Pt-Ag compound PtAg3 [C2/m, #12], (010) face, 7.1 Å thick film / r²SCAN / work function φ 4.35 eV
Au4In2SnSb [I4/mmm], (100) surface, 14.0 Å film / r²SCAN / average distance from each atom to its closest neighbor 2.797 Å / distance between the top and bottom atomic planes of the slab 11.42 Å / smallest interatomic separation 2.731 Å
NaBa3BiO6 (sodium barium bismuth oxide) [R-3c, #167], N_O defect, 1 of 24 replaced / r2SCAN+D3(BJ)-ATM / net spin magnetisation per cell 1 Bohr magnetons / maximum spin magnetic moment on a single atom 0.778 Bohr magnetons
Au-Cu compound Au5Cu2 [C2/c, #15], (001) face, 10.9 Å thick film / HSE06 (remark: doubtful: it includes the strain energy of another functional's geometry) / surface energy γ 1.01 J/m²
CoPd3Zr2Si4 [C222] / PET-OMat-S (machine-learned potential) / bulk elastic modulus 160 GPa
TiAlN2 [R-3m], (11-20) surface, 4.3 Å film / MACE-MPA-0 (machine-learned potential) / surface energy γ 2.60 J/m²
CaCoTeO6 [P312], neutral Li interstitial, 27-atom cell, from the pure elements / r²SCAN (remark: doubtful: the run may have ended in a false, metastable or unconverged electronic or spin state) / energy of formation -3.93 eV
Ta3V2C5 (tantalum vanadium carbide), thin (100)-oriented layer, ~9 Å thick ({211} of the parent cubic lattice), outermost Ta replaced by Nb / v2-sregTM / calculated band gap 0.00 eV
Sb2SeTe2 [P-1], neutral Sb-on-Te antisite (site 1 of 3), 30-atom cell, from the pure elements / HSE06+D3(BJ) (remark: doubtful: it includes the strain energy of another functional's geometry) / energy of formation 0.97 eV
Ta-Co-Al compound TaCo4Al5 [P4/mmm, #123], (101) face, 11.1 Å thick film / HSE06 / work function φ 3.89 eV
Co-Cu-Al compound CoCu4Al5 [C2/m, #12], (100) face, 10.0 Å thick film / PBEsol / work function φ 4.19 eV
Zr4RuRh [P4/mmm], neutral Zr-on-Rh antisite, 24-atom cell, from the pure elements / PET-OMat-S (machine-learned potential) / energy of formation 2.47 eV
YFeF6 (yttrium iron fluoride) [C2/m, #12] / HISS / maximum spin magnetic moment on a single atom 4.308 Bohr magnetons
Cu-In-Sn compound Cu2InSn [Pmmn, #59], (100) face, 8.1 Å thick film / r²SCAN / average distance from each atom to its closest neighbor 2.571 Å / distance between the top and bottom atomic planes of the slab 6.284 Å / smallest interatomic separation 2.470 Å
Sc-Zr-Ni compound ScZrNi2 [Fm-3m, #225], Zr_Ni× defect, simulation box of 32 atoms / r²SCAN / average outward displacement of the defect's nearest neighbors 0.106 Å / max. displacement of host atoms 0.126 Å
SnW2MoS8 (tin tungsten molybdenum sulfide) [P-6m2, #187], Re_Mo defect, 1 of 4 replaced / r2SCAN+rVV10 / calculated highest occupied to lowest unoccupied eigenvalue gap 0.000 eV